DFT results

## trigonal MgPb$_{3}$Sn$_{2}$Se$_{6}$ in P3m1, #156
r²SCAN results
formation energy: -0.7 eV/atom